DFT results

r2SCAN+rVV10 run on bare Mo(110), tetrakis(dimethylamido)molybdenum adsorbed on a full inhibitor layer of acetic acid (bound by AcOH → C2H3O* + O* + ½ H2; 3.9 per nm²), 1.54 nm² cell (remark: the adsorbed precursor is ionized, so this holds only at about one per cell) finished: shortest distance from the molecule's H to an inhibitor's O = 2.21 Å, height of the precursor's Mo above the undisturbed layer's top heavy atom = 2.8 Å, net Bader charge of the adsorbed molecule = 0.47 e
r2SCAN ΔSCF run on amorphous multicomponent oxide with In, Ga and Zn cations in a mole ratio of 5:1:6, O atom (neighbours Ga at 1.87 Å (which has 4 O), Zn at 2.01 Å (4 O), In at 2.09 Å (5 O); 2.37 Å from the defect) at an O vacancy (charge +2; the missing O was bonded to 2 In and 1 Zn; nearest metals Zn at 2.1 Å, In at 2.4 Å, In at 2.4 Å, Zn at 3.0 Å and In at 3.3 Å) (remark: not checked against measurements; a learned potential made the glass; includes a lasting rearrangement of the glass; without the cell's charged background, about 0.2 eV higher per unit of positive charge) finished: core-level O 1s binding-energy shift (relative to its element's mean in the defect-free film) = 0.47 eV
HSE06 on r2SCAN geometries run on silicon carbide (SiC) (F-43m), indium on a silicon site at a coherent twin boundary (CTB) on (111), a rotation twin, charge -1 (remark: not checked against measurements) finished: segregation energy (on the site nearest the fault plane, negative if bound, from the side of the polar fault on which the guest's energy is lower) = -0.029 eV
scalar-relativistic MP2 run on C + As system (two neutral atoms in free space), lowest electronic state found, relative to the separate atoms (remark: not checked against measurements) finished: interaction energy (1.5 Å apart) = -2.962 eV
DD-r2SCAN run on 2H-aluminum nitride, oxygen-on-nitrogen substitution paired with a silicon-on-aluminum substitution (O(N)–Si(Al)), in its lowest form at each charge (remark: the pair may not be bound; not checked against measurements) finished: lowest principal value of the elastic dipole (positive if it expands the crystal) (charge +2, Fermi level at the valence band top) = -11.1 eV, middle principal value of the elastic dipole (positive if it expands the crystal) (charge +2, Fermi level at the valence band top) = -11.1 eV, highest principal value of the elastic dipole (positive if it expands the crystal) (charge +2, Fermi level at the valence band top) = 7.5 eV
B2GP-PLYP-D3(BJ)//ωB97X-D3(BJ) run on electron-impact cracking of PFCl gas to PCl⁺ + F + 2e⁻ (remark: not checked against measurements) finished: thermochemical threshold energy at 0 K = 13.93 eV
rev-vdW-DF2//r2SCAN+rVV10 run on amorphous Si3N4 with 4.3×10¹⁴ cm⁻² NH2 and 4.3×10¹⁴ cm⁻² NH, diethyl disulfide adsorbed, 1.16 nm² cell (remark: not checked against measurements; one patch of a glass that a learned potential made; the slab has a lower form) finished: molecular adsorption energy (negative if bound) = -0.66 eV
HSE06 on r2SCAN geometries run on amorphous In-Ga-Zn oxide (In:Ga:Zn = 3:1:2), O vacancy (charge +1; the missing O was bonded to 3 In; nearest metals In at 2.1 Å, In at 2.3 Å, In at 3.0 Å, Zn at 3.4 Å and Zn at 3.4 Å) (remark: not checked against measurements; a learned potential made the glass; it may ionize in a larger cell; this form is never the stable one in HSE06) finished: standard deviation of the whole ESR pattern from In, Ga and H hyperfine splittings = 479.5 mT, standard deviation of the whole ESR pattern from In, Ga and H hyperfine splittings (without the nucleus that adds most) = 52.5 mT, participation ratio of the spin (as a share of a cell of about 170 atoms) = 0.031
r2SCAN-D4/SMD//B3LYP-D4 run on aqueous cleavage of the Ge-H bond of GeH(GeH3)2-H (a cluster model of germanium) by OH⁻ with N(CH3)4⁺, 3 further explicit waters, etchant at 1 mol/L, its parts already together, direct path with no adduct (remark: this method missed its lab check; no saddle was found, so a constrained structure stands in for it) finished: Gibbs energy of the first transition state relative to the separated reactants (Ge-O forms and Ge-H breaks, 25 °C) = 116.7 kJ/mol
PBEsol ΔSCF on HSE06 geometries run on Al2O3 on Al0.25Ga0.75N(0001), Ga atom (bonded to 3 N at 1.94 Å; 2.0 Å from the defect's centre; 6.0 Å into the Al0.25Ga0.75N from the interface at the Ga face (0001) of Al0.25Ga0.75N) at an N vacancy (charge +1; 6.1 Å into the Al0.25Ga0.75N from the interface at the N face (000-1) of Al0.25Ga0.75N) in a stack (remark: atoms' shifts narrowly missed their lab check; one small model of the interface; the glass has partly ordered) finished: core-level Ga 2p binding-energy shift (relative to the mean line inside the Al0.25Ga0.75N without the defect) = 0.55 eV, initial-state part of the Ga 2p shift (relative to the mean line inside the Al0.25Ga0.75N without the defect) = 0.95 eV, final-state (screening) part of the Ga 2p shift (relative to the mean line inside the Al0.25Ga0.75N without the defect) = -0.40 eV
PBEsol ΔSCF on HSE06 geometries run on SiO2 film on Si3N4, Si atom (bonded to 3 O at 1.66 to 1.67 Å; 1.7 Å from the defect's centre; 3.7 Å into the amorphous SiO2 from the interface) at an O vacancy (charge -1; spin moment 1 μB; 2.7 Å into the amorphous SiO2 from the interface) in a stack (remark: atoms' shifts narrowly missed their lab check; one small model of the interface; the frozen core made Si's shifts 12% too large in test molecules) finished: initial-state part of the Si 2p shift (relative to the same atom without the defect) = -2.13 eV, final-state (screening) part of the Si 2p shift (relative to the same atom without the defect) = -1.05 eV
transition-state theory on optB88-vdW//r2SCAN+rVV10 run on amorphous HfO2 with 6.7 OH per nm², reaction Hf(NMe2)4 → HfC8H24N4(H)* (in which the surface's O-H bond parts, with what it took from the surface in brackets; Hf(NMe2)4 = tetrakis(dimethylamido)hafnium) at a full inhibitor layer of trimethoxy(propyl)silane (bound by Si(nPr)(OMe)3 + H* → SiC5H13O2* + CH4O; 2.5 per nm²), less one molecule per cell,, 1.19 nm² cell, gas at 10 Pa (remark: not checked against measurements; one patch of a glass that a learned potential made; the product can fall back, so it assumes a further step that takes 1 s; with estimated vibrations) finished: log10 of the net rate per site in s⁻¹, ignoring competing reactions (150 °C) = -9.2, log10 of the net rate per site in s⁻¹, ignoring competing reactions (250 °C) = -11.4, log10 of the net rate per site in s⁻¹, ignoring competing reactions (350 °C) = -12.9
r2SCAN on r2SCAN+rVV10 geometries run on bare Cu(111), intact adsorbed 1,2,4-triazole, coverage 1.14 per nm² finished: work function with the adsorbate = 4.22 eV
PBEsol on HSE06 geometries run on nitrided SiO2 on Si(110), Si dangling bond (backed by three Si, a centre of the Pb family) (charge -1; 0.6 Å into the Si from the interface; nearest its centre are Si at 0.0 Å, Si at 2.3 Å and Si at 2.4 Å) in a stack (remark: atoms' shifts narrowly missed their lab check; one small model of the interface) finished: initial-state Si 2p binding-energy shift caused by the defect (one atom 0.0 Å from the defect's centre) = -1.03 eV, initial-state Si 2p binding-energy shift caused by the defect (one atom 2.3 Å from the defect's centre) = -0.53 eV, initial-state Si 2p binding-energy shift caused by the defect (mean over 2 atoms 2.4 Å from the defect's centre) = -0.49 eV, initial-state O 1s binding-energy shift caused by the defect (one atom 3.2 Å from the defect's centre) = -0.46 eV, initial-state O 1s binding-energy shift caused by the defect (one atom 3.4 Å from the defect's centre) = -0.48 eV, initial-state O 1s binding-energy shift caused by the defect (one atom 3.5 Å from the defect's centre) = -0.36 eV
ωB97M-V//ωB97X-D3(BJ) run on gas-phase dissociative electron attachment e⁻ + AlH3(NMe3) → AlH2(NMe3) + H⁻ (remark: not checked against measurements) finished: thermochemical threshold energy at 0 K = 3.11 eV
ωB97M-V//r2SCAN+rVV10 run on fivefold-coordinated site on GaF3(01-12), ligand transfer F* + BCl3 → Cl* + BFCl2, which hands Cl to a top Ga atom (originally bonded to 5 F), 2.01 nm² cell (remark: r2SCAN+rVV10 missed its lab check on barriers; a lower path may exist; the ligand ends on another atom; the saddle may be that of another motion) finished: overall barrier (largest rise from any state to a later one, desorption included) = 0.26 eV
r²SCAN run on diamond cubic silicon, substitutional molybdenum atom (Mo(Si)), in its lowest form at each charge finished: lowest principal value of the elastic dipole (positive if it expands the crystal) (charge -1, Fermi level at the valence band top) = 1.5 eV, middle principal value of the elastic dipole (positive if it expands the crystal) (charge -1, Fermi level at the valence band top) = 1.5 eV, highest principal value of the elastic dipole (positive if it expands the crystal) (charge -1, Fermi level at the valence band top) = 4.0 eV
r2SCAN molecular dynamics run on graphite(0001) surface, one impact of a neutral 5 eV Ar atom, incident at 60° from the normal, on a line that passes 1.38 Å from C at the top and 1.31 Å from C at the top, slab at 0 K, at the moment of the greatest force on the projectile (remark: one trajectory, not a mean) finished: force on the projectile = 3.1 eV/Å, distance from the projectile to the nearest C atom = 2.52 Å, depth of the projectile (below the host's highest atom, negative above it) = -2.29 Å
r²SCAN run on tungsten disilicide (WSi2) (I4/mmm), isolated [110] nanowire with a diameter of 1.65 nm, made, 72 atoms per repeat, as W24Si48 finished: share of the bulk's bonds lost in the ideal cut (bonds of up to 3.13 Å) = 16 %, share of undercoordinated atoms in the ideal cut = 53 %
r2SCAN+rVV10 run on Si-substituted HfO2 with the tetragonal P42/nmc structure and an Si cation fraction of 6.25%, clamped to the polar phase's (111) plane at 0% biaxial strain, in its own lowest orientation, one quasi-random Hf30Si2O64 cell (remark: not checked against measurements; the tetragonal cell is distorted, and is tetragonal only on average) finished: shortest edge of the pseudocubic cell = 5.049 Å, middle edge of the pseudocubic cell = 5.070 Å, longest edge of the pseudocubic cell = 5.209 Å
r2SCAN+rVV10 run on sodium adatom on free-standing monolayer hexagonal BN (remark: not checked against measurements) finished: formation energy when neutral (from bcc Na) = 1.00 eV
r²SCAN run on amorphous form of In2O3, O atom (bonded to 3 In; 3.18 Å from the defect) at an O vacancy holding two H (charge +2; as one H on metal and a hydroxyl; the missing O was bonded to 4 In; nearest metals In at 2.0 Å, In at 2.1 Å, In at 2.7 Å, In at 2.8 Å and In at 3.8 Å) (remark: such values missed their lab check; a learned potential made the glass) finished: quadrupole coupling C_Q of ¹⁷O = 5.28 MHz, field-gradient asymmetry η = 0.78
r2SCAN+rVV10 run on (01-12) surface of α-AlF3 at its pentacoordinate site, reaction Al(C2H5)* + F* + Zn(C2H5)2(g) → Al(C2H5)2* + ZnF(C2H5)(g) at a top Al atom (originally bonded to 5 F), 1.92 nm² cell (remark: not checked against measurements; a state may be metastable) finished: reaction energy of the ligand's uptake = 2.79 eV
PBEsol on rescaled r2SCAN geometries run on molybdenum phosphide (MoP) (P-6m2), isolated [0001] nanowire with a diameter of 0.48 nm, made, 4 atoms per repeat, as Mo2P2, 300 K, current along the wire (remark: not checked against measurements; partly reconstructed from the ideal cut; gapped, so only thermal carriers conduct and the value is very unsure) finished: ballistic conductance = 0.0041 G₀, ballistic conductance per cross-sectional area = 0.0018 ×10¹⁵ S/m², ratio to the bulk's ballistic conductance per area = 0.0023, ratio to the bulk's conductivity (at the same constant relaxation time) = 0.0007
HISS run on O interstitial in amorphous In-Ga-Zn-O (In:Ga:Zn = 2:3:1), at a site where it rests at charge 0 as a peroxide ion, with O bonded to In at 2.11 Å, In at 2.17 Å, and O bonded to In at 2.12 Å, In at 2.12 Å, Fermi level at the conduction band minimum, against ½O2 (remark: a learned potential made the glass; not checked against measurements, and a related check on crystals missed; a single hole may be bound too weakly; one site in one model; a lower form of another sort isn't counted) finished: formation energy (charge -1) = -0.09 eV
HSE06 ΔSCF on r2SCAN+rVV10 geometries run on SiO2(101) (α-cristobalite, single SiOH: 4.9 nm⁻²), surface O atom (bonded to Si, and to Nb of the adsorbate; 0.1 Å below the adsorbate-free surface's top heavy atom) beside reacted Nb(NtBu)(NEt2)3 (turned into C16H41N4Nb (with H2 from the slab, on O)), coverage 0.61 per nm² (remark: its lab check passed, but had no case like this; other products may be lower) finished: core-level O 1s binding energy (from the vacuum level of the adsorbate-free surface, calibrated to one measured line) = 536.44 eV, core-level O 1s binding-energy shift (relative to the substrate's own line) = -1.51 eV
optB88-vdW//rev-vdW-DF2 run on reaction TaCp(CO)3* → TaCp(CO)2* + CO* on Si-terminated TaSi2(10-12) (remark: this method puts whole depositions too far uphill; the surface itself rearranges) finished: reaction energy (each species adsorbed separately) = -0.56 eV
transition-state theory on r2SCAN+rVV10 run on OH-covered Cu2O(100) (5.6 bridging OH per nm²), a model for native Cu oxide, tetrakis(dimethylamido)hafnium adsorbed on a full inhibitor layer of bis(dimethylamino)dimethylsilane (bound by SiMe2(NMe2)2 + H* → SiC4H12N* + C2H7N; 1.4 per nm²), less one molecule per cell,, 1.43 nm² cell (remark: not checked against measurements; with estimated vibrations) finished: Arrhenius activation energy of molecular desorption (250 °C) = 1.44 eV, log10 of the prefactor of molecular desorption in s⁻¹ (250 °C) = 22.3, log10 of the rate constant of molecular desorption in s⁻¹ (150 °C) = 5.1, log10 of the rate constant of molecular desorption in s⁻¹ (250 °C) = 8.4, log10 of the rate constant of molecular desorption in s⁻¹ (350 °C) = 10.6
ωB97M-V//ωB97X-D3(BJ) run on gaseous Se(vinyl)2, name: divinylselenium (remark: the ion is at best metastable) finished: Se 4p share of the extra electron's orbital in the relaxed anion = 40 %, C 2p share of the extra electron's orbital in the relaxed anion = 38 %, C 2s share of the extra electron's orbital in the relaxed anion = 11 %, H 1s share of the extra electron's orbital in the relaxed anion = 6 %, root-mean-square radius of the extra electron's orbital in the relaxed anion = 2.1 Å
HSE06+D3(BJ)//r2SCAN+rVV10 run on 2-atom Rh cluster on the hydroxylated α-Al2O3(0001) surface (bridging OH density 15.3 nm⁻²), lowest form found, unreacted with the surface (remark: the same calculation in r2SCAN+rVV10 missed its lab check) finished: binding energy per atom against isolated adatoms (positive if bound) = 0.63 eV, energy to detach one atom as an isolated adatom = 1.25 eV, binding energy per atom against free atoms (positive if bound) = 1.68 eV
transition-state theory on CCSD(T)//PBE0-D3(BJ) run on gas-phase reaction TeH(SH) → Te + H2S (remark: not checked against measurements; the products need a change of spin) finished: log10 of the high-pressure rate constant in s⁻¹ (200 °C) = -2.3, log10 of the high-pressure rate constant in s⁻¹ (300 °C) = 0.4, log10 of the high-pressure rate constant in s⁻¹ (400 °C) = 2.3
r²SCAN run on amorphous In-Zn oxide (In:Zn = 2:1), O atom (bonded to 2 In and 1 Zn; to 3 In and 1 Zn without the defect; 1.66 Å from the defect) at interstitial H (charge -1; as a hydroxyl; nearest metals In at 2.5 Å, Zn at 2.6 Å, In at 2.7 Å, In at 2.9 Å and In at 2.9 Å) (remark: such values missed their lab check; a learned potential made the glass; it may ionize in a larger cell; metals trap two of the electrons, and in HSE06 such forms are almost never as stable as charge +1; includes a lasting rearrangement of the glass) finished: quadrupole coupling C_Q of ¹⁷O = -4.09 MHz, field-gradient asymmetry η = 0.89